WReS3Se (space group P3m1)
functional: r²SCAN
remark: doubtful: it includes the strain energy of another functional's geometry
energy of formation: -0.57 eV per atom

hexagonal TaWMoP$_3$ (space group P-6m2, No. 187)
functional: PET-OMAD-S (machine-learned potential)
energy of formation: -0.75 eV per atom